Relaxed structures from a DFT study of interstitial Cu at the Al core of the 30° Shockley partial in AlAs (F-43m)

They can include metastable forms and reference structures, such as a clean host or a free molecule. Learned potentials proposed many of the starting structures, and made any amorphous part.

The defect in the perfect supercell (Al288As288Cu, net moment 1 μB), relaxed in r2SCAN:
577
Lattice="20.8685 -19.675 0 20.8685 19.675 0 0 0 16.0646" pbc="T T T"
As 20.866 -17.216 0.001
Al 23.184 -16.397 0.001
As 16.229 -13.934 0.001
As 23.182 -13.938 0.001
Al 18.547 -13.116 0.001
Al 25.5 -13.12 0.002
As 11.592 -10.656 0.001
As 18.546 -10.657 0.001
As 25.489 -10.66 0.005
Al 13.91 -9.837 0.001
Al 20.864 -9.837 0.001
Al 27.8 -9.834 0.019
As 13.911 -7.378 0.001
As 20.867 -7.378 0.001
As 27.817 -7.378 0.004
Al 9.274 -6.558 0.001
Al 16.23 -6.559 0.001
Al 23.186 -6.558 0
Al 30.131 -6.55 0.008
As 9.274 -4.099 0.001
As 16.23 -4.1 0.001
As 23.186 -4.099 0.001
As 30.14 -4.094 0.004
Al 4.637 -3.279 0.001
Al 11.593 -3.28 0.001
Al 18.549 -3.28 0.001
Al 25.504 -3.279 0.001
Al 32.45 -3.258 0.019
As 4.636 -0.82 0
As 11.593 -0.821 0.001
As 18.549 -0.821 0.002
As 25.505 -0.82 0.001
As 32.458 -0.804 0.005
As 39.417 -0.819 0
Al -0.001 0 0.001
Al 6.955 -0.001 0.001
Al 13.912 -0.002 0
Al 20.867 0 0.002
Al 27.823 0.001 0.001
Al 34.78 0.006 0.002
As 6.955 2.458 0
As 13.912 2.456 -0.001
As 20.868 2.459 0.003
As 27.823 2.46 0.001
As 34.779 2.464 0.001
Al 16.233 3.27 0.008
Al 23.186 3.279 0.002
Al 30.14 3.283 0.002
Al 37.098 3.282 0.001
As 16.236 5.727 0.013
As 23.187 5.739 0.003
As 30.141 5.741 0.001
Al 18.553 6.556 0.005
Al 25.505 6.559 0.002
Al 32.46 6.56 0.001
As 11.584 9 0.015
As 18.561 9.015 0.013
As 25.506 9.018 0.002
Al 20.876 9.838 0.008
Al 27.824 9.839 0.001
As 13.925 12.311 0.016
As 20.87 12.297 -0.001
As 27.824 12.298 0.001
Al 23.188 13.117 0
As 23.187 15.576 0.001
Al 18.551 16.396 -0.002
Al 14.003 9.772 0.053
Al 19.707 -16.396 2.009
As 19.705 -13.937 2.009
As 26.666 -13.936 2.007
Al 15.069 -13.115 2.009
Al 22.023 -13.117 2.009
As 15.069 -10.656 2.009
As 22.02 -10.658 2.01
As 28.977 -10.657 2.012
Al 10.432 -9.836 2.009
Al 17.387 -9.837 2.009
Al 24.336 -9.837 2.013
Al 31.294 -9.838 2.02
As 10.433 -7.377 2.009
As 17.389 -7.378 2.008
As 24.341 -7.378 2.01
As 31.301 -7.379 2.005
Al 12.752 -6.558 2.009
Al 19.707 -6.558 2.009
Al 26.659 -6.557 2.012
Al 33.617 -6.551 2.02
As 5.796 -4.098 2.009
As 12.752 -4.099 2.009
As 19.708 -4.099 2.01
As 26.663 -4.098 2.01
As 33.617 -4.094 2.012
Al 8.115 -3.279 2.009
Al 15.071 -3.28 2.009
Al 22.026 -3.279 2.009
Al 28.98 -3.274 2.012
Al 35.939 -3.282 2.007
As 1.158 -0.82 2.009
As 8.115 -0.82 2.009
As 15.071 -0.821 2.009
As 22.027 -0.82 2.01
As 28.981 -0.816 2.01
As 35.939 -0.822 2.007
Al 3.477 0 2.008
Al 10.434 0 2.009
Al 17.391 -0.004 2.012
Al 24.345 0.001 2.01
Al 31.298 0.009 2.013
Al 38.257 0 2.008
As 3.477 2.459 2.008
As 10.434 2.459 2.008
As 17.392 2.454 2.015
As 24.345 2.46 2.011
As 31.299 2.466 2.011
As 38.256 2.459 2.009
Al 5.796 3.279 2.008
Al 12.755 3.276 2.008
Al 19.71 3.277 2.013
Al 26.663 3.28 2.01
Al 33.619 3.282 2.01
As 12.755 5.737 2.005
As 19.71 5.737 2.014
As 26.664 5.739 2.01
As 33.619 5.741 2.009
Al 15.08 6.536 2.024
Al 8.117 6.558 2.007
Al 22.029 6.558 2.013
Al 28.981 6.561 2.01
As 22.032 9.017 2.015
As 28.982 9.02 2.01
Al 17.413 9.836 2.024
Al 24.349 9.838 2.012
As 17.391 12.295 2.005
As 24.347 12.297 2.009
Al 19.712 13.115 2.008
Al 26.665 13.117 2.009
As 19.708 15.575 2.008
Al 22.027 16.396 2.008
As 15.101 8.996 2.08
As 20.867 -17.216 4.016
Al 23.185 -16.396 4.016
As 16.228 -13.936 4.017
As 23.185 -13.937 4.016
Al 18.546 -13.117 4.017
Al 25.504 -13.117 4.016
As 11.592 -10.656 4.017
As 18.544 -10.658 4.017
As 25.5 -10.658 4.017
Al 13.91 -9.836 4.017
Al 20.862 -9.838 4.017
Al 27.818 -9.837 4.02
As 13.911 -7.378 4.017
As 20.865 -7.379 4.017
As 27.822 -7.378 4.017
Al 9.274 -6.558 4.017
Al 16.23 -6.559 4.016
Al 23.183 -6.558 4.018
Al 30.139 -6.557 4.016
As 9.274 -4.098 4.017
As 16.231 -4.1 4.016
As 23.185 -4.099 4.017
As 30.141 -4.098 4.017
As 37.098 -4.1 4.016
Al 4.637 -3.279 4.017
Al 11.593 -3.279 4.017
Al 18.549 -3.28 4.018
Al 25.503 -3.278 4.017
Al 32.458 -3.274 4.02
As 4.637 -0.819 4.016
As 11.593 -0.82 4.016
As 18.549 -0.821 4.021
As 25.504 -0.819 4.018
As 32.459 -0.816 4.018
As 39.417 -0.82 4.016
Al -0.001 0 4.016
Al 6.955 0 4.016
Al 13.912 -0.002 4.017
Al 20.868 0 4.019
Al 27.821 0.003 4.018
Al 34.779 0.001 4.016
As 6.955 2.46 4.016
As 13.912 2.457 4.017
As 20.868 2.459 4.021
As 27.822 2.462 4.018
As 34.778 2.46 4.016
Al 9.274 3.279 4.016
Al 16.233 3.272 4.024
Al 23.186 3.279 4.02
Al 30.14 3.285 4.018
Al 37.097 3.279 4.016
As 9.274 5.739 4.016
As 16.236 5.73 4.033
As 23.187 5.738 4.021
As 30.141 5.743 4.018
Al 11.593 6.557 4.013
Al 18.553 6.555 4.024
Al 25.505 6.559 4.019
Al 32.46 6.561 4.017
As 11.593 9.017 4.019
As 18.558 9.015 4.033
As 25.506 9.018 4.021
Al 20.875 9.837 4.024
Al 27.824 9.839 4.018
As 13.912 12.297 4.019
As 20.87 12.297 4.017
As 27.825 12.298 4.016
Al 16.231 13.117 4.013
Al 23.188 13.117 4.017
As 23.187 15.576 4.016
Al 18.549 16.395 4.016
Al 13.907 9.84 4.058
Al 19.707 -16.396 6.024
As 19.706 -13.937 6.024
As 26.663 -13.937 6.024
Al 15.069 -13.116 6.024
Al 22.025 -13.117 6.024
As 15.068 -10.657 6.025
As 22.021 -10.658 6.024
As 28.981 -10.657 6.025
Al 10.433 -9.836 6.025
Al 17.386 -9.837 6.025
Al 24.339 -9.838 6.023
As 10.434 -7.377 6.025
As 17.388 -7.379 6.025
As 24.344 -7.378 6.024
As 31.3 -7.377 6.02
Al 12.752 -6.558 6.025
Al 19.706 -6.559 6.025
Al 26.663 -6.557 6.025
Al 33.619 -6.559 6.023
As 5.796 -4.098 6.024
As 12.752 -4.099 6.025
As 19.708 -4.1 6.026
As 26.662 -4.098 6.025
As 33.619 -4.098 6.025
Al 8.115 -3.279 6.025
Al 15.072 -3.281 6.025
Al 22.026 -3.279 6.026
Al 28.98 -3.278 6.025
Al 35.938 -3.279 6.024
As 1.158 -0.82 6.024
As 8.115 -0.82 6.024
As 15.072 -0.822 6.024
As 22.027 -0.82 6.026
As 28.982 -0.819 6.025
As 35.938 -0.819 6.024
Al 3.477 0 6.024
Al 10.434 0 6.025
Al 17.39 0 6.029
Al 24.345 0 6.026
Al 31.299 0.006 6.024
Al 38.257 0 6.024
As 3.477 2.459 6.024
As 10.434 2.459 6.024
As 17.39 2.459 6.034
As 24.346 2.459 6.027
As 31.299 2.464 6.025
As 38.257 2.459 6.024
Al 5.795 3.279 6.024
Al 12.753 3.278 6.024
Al 19.709 3.279 6.029
Al 26.663 3.281 6.026
Al 33.619 3.281 6.024
As 12.753 5.737 6.021
As 19.709 5.738 6.033
As 26.664 5.74 6.026
As 33.619 5.74 6.025
Al 8.114 6.559 6.024
Al 15.072 6.558 6.037
Al 22.027 6.558 6.029
Al 28.982 6.562 6.026
As 22.027 9.018 6.034
As 28.984 9.02 6.026
Al 10.433 9.839 6.023
Al 17.39 9.836 6.037
Al 24.346 9.837 6.029
As 17.39 12.296 6.021
As 24.348 12.297 6.024
Al 19.709 13.116 6.024
Al 26.666 13.117 6.025
As 19.708 15.576 6.024
Al 22.027 16.396 6.024
As 15.071 9.017 6.059
As 20.866 -17.216 8.032
Al 23.185 -16.396 8.032
As 16.228 -13.935 8.032
As 23.183 -13.937 8.032
Al 18.547 -13.116 8.032
Al 25.502 -13.118 8.031
As 11.592 -10.656 8.033
As 18.545 -10.657 8.032
As 25.497 -10.658 8.03
Al 13.91 -9.837 8.033
Al 20.862 -9.838 8.031
Al 27.813 -9.837 8.028
As 13.911 -7.378 8.033
As 20.866 -7.378 8.033
As 27.823 -7.378 8.031
Al 9.275 -6.558 8.033
Al 16.23 -6.559 8.033
Al 23.184 -6.558 8.032
Al 30.141 -6.558 8.027
As 9.274 -4.099 8.032
As 16.23 -4.1 8.033
As 23.186 -4.099 8.034
As 30.141 -4.098 8.031
As 37.099 -4.098 8.031
Al 4.637 -3.279 8.032
Al 11.593 -3.279 8.033
Al 18.549 -3.281 8.034
Al 25.504 -3.279 8.034
Al 32.457 -3.27 8.029
As 4.636 -0.82 8.032
As 11.593 -0.82 8.032
As 18.55 -0.823 8.034
As 25.504 -0.82 8.034
As 32.459 -0.812 8.03
As 39.417 -0.819 8.032
Al -0.001 0 8.032
Al 6.955 -0.001 8.032
Al 13.913 -0.003 8.031
Al 20.868 -0.001 8.035
Al 27.822 0.002 8.033
Al 34.779 0.003 8.031
As 6.955 2.459 8.032
As 13.913 2.455 8.03
As 20.869 2.458 8.036
As 27.823 2.461 8.034
As 34.779 2.462 8.032
Al 9.274 3.278 8.033
Al 16.228 3.286 8.041
Al 23.187 3.279 8.035
Al 30.14 3.284 8.032
Al 37.097 3.281 8.032
As 9.273 5.737 8.031
As 23.188 5.738 8.036
As 30.141 5.742 8.033
Al 11.592 6.556 8.031
Al 18.545 6.561 8.039
Al 25.506 6.559 8.035
Al 32.46 6.56 8.033
As 11.597 9.015 8.022
As 25.508 9.018 8.034
Al 20.86 9.837 8.041
Al 27.825 9.839 8.034
As 13.915 12.294 8.022
As 20.872 12.296 8.03
As 27.825 12.298 8.033
Al 16.232 13.117 8.03
Al 23.189 13.116 8.031
As 23.187 15.576 8.032
Al 18.549 16.396 8.033
As 16.225 5.748 8.05
As 18.538 9.019 8.05
Al 13.918 9.833 8.077
Al 19.707 -16.395 10.04
As 19.706 -13.936 10.04
As 26.661 -13.938 10.039
Al 15.07 -13.115 10.04
Al 22.024 -13.117 10.039
As 15.069 -10.656 10.041
As 22.02 -10.658 10.039
As 28.968 -10.659 10.035
Al 10.433 -9.836 10.041
Al 17.387 -9.837 10.041
Al 24.337 -9.837 10.036
As 10.433 -7.377 10.041
As 17.389 -7.378 10.041
As 24.344 -7.378 10.04
As 31.314 -7.387 10.025
Al 12.752 -6.558 10.041
Al 19.708 -6.559 10.041
Al 26.663 -6.559 10.039
Al 33.628 -6.54 10.013
As 5.796 -4.099 10.04
As 12.752 -4.099 10.041
As 19.708 -4.1 10.042
As 26.665 -4.099 10.041
As 33.617 -4.084 10.035
Al 8.115 -3.28 10.04
Al 15.071 -3.281 10.041
Al 22.027 -3.28 10.042
Al 28.983 -3.277 10.039
Al 35.94 -3.275 10.038
As 1.158 -0.82 10.04
As 8.114 -0.821 10.04
As 15.072 -0.822 10.04
As 22.027 -0.82 10.043
As 28.982 -0.818 10.041
As 35.939 -0.816 10.039
Al 3.477 -0.001 10.04
Al 10.433 -0.001 10.04
Al 17.391 -0.003 10.041
Al 24.345 0 10.043
Al 31.298 0.009 10.037
Al 38.258 0.003 10.04
As 3.475 2.458 10.04
As 10.434 2.458 10.04
As 17.392 2.454 10.041
As 24.346 2.459 10.043
As 31.299 2.466 10.04
As 38.257 2.461 10.04
Al 5.794 3.277 10.04
Al 12.756 3.273 10.037
Al 19.71 3.278 10.043
Al 26.664 3.28 10.042
Al 33.619 3.283 10.04
As 12.759 5.728 10.03
As 19.71 5.737 10.043
As 26.665 5.739 10.043
As 33.619 5.741 10.041
Al 8.111 6.555 10.038
Al 22.028 6.557 10.043
Al 28.982 6.561 10.042
As 22.032 9.016 10.041
As 28.983 9.019 10.042
Al 10.419 9.824 10.013
Al 24.349 9.838 10.041
As 17.401 12.293 10.03
As 24.348 12.297 10.04
Al 19.715 13.115 10.037
Al 26.666 13.117 10.041
As 19.709 15.576 10.04
Al 22.027 16.396 10.04
Al 15.065 6.589 10.056
As 15.024 9.05 10.132
Al 17.359 9.832 10.056
As 20.867 -17.214 12.048
Al 23.185 -16.396 12.048
As 16.229 -13.934 12.049
As 23.182 -13.937 12.048
Al 18.548 -13.116 12.049
Al 25.5 -13.12 12.046
As 11.592 -10.656 12.049
As 18.546 -10.657 12.049
As 25.489 -10.66 12.045
Al 13.91 -9.837 12.049
Al 20.864 -9.837 12.048
Al 27.801 -9.838 12.034
As 13.911 -7.378 12.049
As 20.867 -7.378 12.049
As 27.826 -7.38 12.046
Al 9.274 -6.558 12.049
Al 16.23 -6.559 12.049
Al 23.185 -6.558 12.049
Al 30.143 -6.559 12.015
As 9.274 -4.099 12.049
As 16.23 -4.1 12.049
As 23.186 -4.099 12.05
As 30.144 -4.1 12.047
As 37.105 -4.085 12.048
Al 4.636 -3.28 12.048
Al 11.592 -3.28 12.049
Al 18.549 -3.28 12.05
Al 25.505 -3.279 12.049
Al 32.454 -3.258 12.034
As 4.635 -0.822 12.049
As 11.593 -0.821 12.048
As 32.458 -0.804 12.045
As 39.42 -0.814 12.048
Al 0.001 0.002 12.048
Al 6.953 -0.004 12.048
Al 13.912 -0.004 12.048
Al 27.823 0.001 12.049
Al 34.781 0.007 12.047
As 6.95 2.454 12.048
As 13.913 2.454 12.046
As 34.779 2.465 12.048
Al 9.269 3.27 12.049
Al 16.232 3.272 12.047
Al 30.141 3.283 12.049
Al 37.099 3.282 12.048
As 9.263 5.727 12.048
As 16.237 5.728 12.042
As 30.141 5.741 12.05
Al 11.584 6.531 12.026
Al 32.46 6.56 12.049
As 11.549 8.981 12.016
As 18.56 9.014 12.042
Al 20.874 9.837 12.047
Al 27.824 9.839 12.05
As 20.873 12.296 12.046
As 27.824 12.298 12.049
As 13.931 12.35 12.016
Al 16.253 13.134 12.026
Al 23.189 13.117 12.048
As 23.187 15.576 12.048
Al 18.555 16.404 12.049
As 18.549 -0.821 12.05
As 25.505 -0.82 12.05
Al 20.867 0 12.051
As 20.868 2.459 12.052
As 27.823 2.46 12.05
Al 23.186 3.279 12.051
As 23.187 5.738 12.052
Al 18.551 6.556 12.052
Al 25.505 6.559 12.05
As 25.506 9.018 12.05
Al 13.83 9.895 12.195
Al 31.216 -9.902 14.001
Al 33.654 -6.456 14.001
As 12.763 5.733 14.038
As 17.397 12.287 14.038
Al 19.709 -16.393 14.057
As 19.707 -13.934 14.057
As 26.651 -13.946 14.057
Al 15.07 -13.115 14.057
Al 22.025 -13.116 14.057
As 15.069 -10.656 14.057
As 22.022 -10.657 14.057
As 28.913 -10.679 14.062
Al 10.433 -9.836 14.057
Al 17.388 -9.837 14.057
Al 24.339 -9.837 14.057
As 10.433 -7.377 14.057
As 17.389 -7.378 14.057
As 24.347 -7.378 14.056
As 31.282 -7.364 14.053
Al 12.752 -6.558 14.057
Al 19.708 -6.559 14.057
Al 26.666 -6.558 14.056
As 5.796 -4.099 14.057
As 12.752 -4.099 14.057
As 19.708 -4.1 14.058
As 26.665 -4.099 14.057
As 33.617 -4.026 14.062
Al 8.115 -3.28 14.057
Al 15.071 -3.28 14.057
Al 22.027 -3.279 14.058
Al 28.983 -3.281 14.056
Al 35.956 -3.258 14.055
As 1.157 -0.821 14.057
As 8.114 -0.821 14.057
As 15.072 -0.822 14.057
As 22.027 -0.82 14.059
As 28.983 -0.821 14.057
As 35.943 -0.804 14.057
Al 3.475 -0.003 14.057
Al 10.434 -0.002 14.057
Al 17.39 -0.001 14.059
Al 24.345 0 14.058
Al 31.299 0.006 14.057
Al 38.263 0.008 14.056
As 3.472 2.455 14.057
As 10.434 2.457 14.056
As 17.39 2.457 14.059
As 24.345 2.459 14.059
As 31.3 2.464 14.058
As 38.259 2.465 14.057
Al 5.791 3.271 14.056
Al 12.755 3.273 14.053
Al 19.708 3.278 14.06
Al 26.664 3.28 14.058
Al 33.62 3.282 14.057
As 19.709 5.737 14.061
As 26.664 5.739 14.059
As 33.619 5.741 14.057
Al 8.101 6.535 14.055
Al 15.095 6.531 14.057
Al 22.028 6.558 14.06
Al 28.982 6.56 14.058
As 15.122 8.981 14.084
As 22.028 9.018 14.059
As 28.983 9.019 14.058
Al 17.423 9.823 14.057
Al 24.347 9.837 14.059
As 24.347 12.297 14.057
Al 19.714 13.116 14.053
Al 26.665 13.117 14.057
As 19.71 15.575 14.056
Al 22.028 16.395 14.057
Cu 12.434 10.882 14.612
Al 11.604 6.531 16.047
Al 16.259 13.115 16.046
As 37.099 -4.101 16.061
Al 9.274 3.276 16.063
As 9.276 5.738 16.061
